DFT results

When the lithium chromium tungsten oxide LiCrW₂O₈ (C2/c, no. 15) is calculated with r2SCAN+U, the C44 is 82.3 GPa, the C55 is 80.4 GPa, the C66 is 58.2 GPa, the C15 is 10.3 GPa, the C25 is 0.7 GPa and the C35 is 23.5 GPa.
We ran r2SCAN+rVV10 on C₁₉H₁₆N₂O₄ (P1, no. 1) and found that its C24 is 2.4 GPa, its C25 is -3.0 GPa, its C26 is 0.6 GPa, its C34 is -8.2 GPa, its C35 is 27.0 GPa and its C36 is -1.9 GPa.
When Sr₄CoSbO₈ (Cmmm, no. 65) is calculated with r2SCAN+U, the C11 is 192 GPa, the C12 is 84.8 GPa, the C13 is 60.4 GPa, the C22 is 247 GPa, the C23 is 87.6 GPa and the C33 is 165 GPa.
We ran r2SCAN on PN₂H (P2₁2₁2₁, no. 19) and found that its C11 is 159 GPa, its C12 is -25.6 GPa, its C13 is 44.3 GPa, its C22 is 140 GPa, its C23 is 76.5 GPa and its C33 is 165 GPa.
We ran r2SCAN on the calcium rhodium germanide Ca₂Rh₂Ge (C2/c, no. 15) and found that its C46 is 5.8 GPa.
We ran r2SCAN+rVV10 on Rh4InBi12 (Im-3) and found that its C11 is 156 GPa, its C12 is 46.1 GPa and its C44 is 28.9 GPa.
We ran r2SCAN+rVV10 on Sr₅N₂S₂ (C2/m, no. 12) and found that its C44 is 35.3 GPa, its C55 is 36.3 GPa, its C66 is 31.6 GPa, its C15 is 0.9 GPa, its C25 is -5.9 GPa and its C35 is 13.1 GPa.
We ran r2SCAN on arsenopyrite-type RuSbTe and found that its C11 is 222 GPa, its C12 is 63.0 GPa, its C13 is 61.0 GPa, its C22 is 269 GPa, its C23 is 52.4 GPa and its C33 is 227 GPa.
When the calcium molybdenum oxide Ca₆MoO₈ (I4/mmm, no. 139) is calculated with r2SCAN+U, the C11 is 219 GPa, the C12 is 64.0 GPa, the C13 is 57.4 GPa, the C33 is 205 GPa, the C44 is 64.3 GPa and the C66 is 79.3 GPa.
When Ag2Au3Al (Cmmm) is calculated with r2SCAN, the C11 is 166 GPa, the C12 is 85.8 GPa, the C13 is 124 GPa, the C22 is 158 GPa, the C23 is 123 GPa and the C33 is 138 GPa.
We ran r2SCAN on Ti₄V₂In₅ intermetallic (P2/m, no. 10) and found that its C44 is 61.4 GPa, its C55 is 43.4 GPa, its C66 is 68.1 GPa, its C15 is -18.9 GPa, its C25 is 0.9 GPa and its C35 is 16.6 GPa.
We ran r2SCAN on the terbium nickel germanide TbNiGe (Pnma, no. 62) and found that its C11 is 170 GPa, its C12 is 57.0 GPa, its C13 is 72.7 GPa, its C22 is 214 GPa, its C23 is 97.5 GPa and its C33 is 173 GPa.